| compound | symmetry | case | theory | remark | result | expt. |
|---|---|---|---|---|---|---|
| ordered W0.5Mo0.5SSe | Pm | -3% equibiaxial strain in (001) | revPBE | - | hole conductivity effective mass (directional harmonic mean) 0.922 m0 | - |
| ordered In0.75Ga0.25Te0.25Se0.75 | Pm | -2.25% equibiaxial strain in (001) | PBE+D3(BJ) | - | hole conductivity effective mass (directional harmonic mean) 0.181 m0; E_strain 7.389 meV atom⁻¹; mean in-plane stress σ_∥ (positive = tensile) -1.821 GPa | - |
| AlB5N6 | Cm | +0.8% equibiaxial strain in (001) | LDA | doubtful | hole conductivity effective mass (directional harmonic mean) 1.112 m0 | - |
| LiNbS3 | R3c | - | r2SCAN | - | hole conductivity effective mass (directional harmonic mean) 0.821 m0 | - |
| ordered SrHf0.5Ti0.5O3 | Pmm2 | - | PBEsol | doubtful | hole conductivity effective mass (directional harmonic mean) 1.375 m0 | - |
| type-VIII clathrate Si | - | external pressure of 1 GPa | SCC-DFTB (tight binding) | - | hole conductivity effective mass (directional harmonic mean) 1.407 m0 | Si (diamond, Fd-3m) at ambient pressure: hole mass = 0.52 m_e (300 K) |
| ordered Sc0.75In0.25N | Pm-3m | - | mBJ | - | hole conductivity effective mass (directional harmonic mean) 0.611 m0 | - |
| ordered Mg0.75Cd0.25GeO2 | Pm | - | r2SCAN | doubtful | hole conductivity effective mass (directional harmonic mean) 1.901 m0 | - |
| ordered Al1.5Ga0.5S3 | R3 | - | PBE | - | hole conductivity effective mass (directional harmonic mean) 0.659 m0; Hill-averaged shear modulus G_H 46.04 GPa; VRH Young's modulus 118.5 GPa; C11 165.3 GPa; C12 68.52 GPa | - |
| Tl2ZnBr4 | P2_1 | - | PBE | - | hole conductivity effective mass (directional harmonic mean) 2.418 m0 | - |
| CaAl2SnO6 | R32 | at 10 GPa | PBEsol | doubtful | hole conductivity effective mass (directional harmonic mean) 1.890 m0 | - |
| Mg2Cd3Sn3O8 | C2 | - | LDA | - | hole conductivity effective mass (directional harmonic mean) 0.840 m0 | - |